DFT results

formula & case & functional & remark & result \\
\hline
isolated neutral Si–Hg atom pair & lowest electronic state found, head-on collision, by centre-of-mass energy & scalar-relativistic MP2 & not checked against measurements & minimum interatomic separation R$_{min}$ in a collision at 1 eV 1.993 Å; minimum interatomic separation R$_{min}$ in a collision at 3 eV 1.830 Å; minimum interatomic separation R$_{min}$ in a collision at 10 eV 1.590 Å; minimum interatomic separation R$_{min}$ in a collision at 30 eV 1.339 Å; minimum interatomic separation R$_{min}$ in a collision at 100 eV 1.065 Å; minimum interatomic separation R$_{min}$ in a collision at 300 eV 0.828 Å \\
an isolated pair of neutral Pd and W atoms & lowest electronic state found, head-on collision, by centre-of-mass energy & scalar-relativistic Hartree-Fock & not checked against measurements & minimum interatomic separation R$_{min}$ in a collision at 300 eV 0.955 Å; minimum interatomic separation R$_{min}$ in a collision at 1000 eV 0.726 Å; minimum interatomic separation R$_{min}$ in a collision at 3000 eV 0.534 Å \\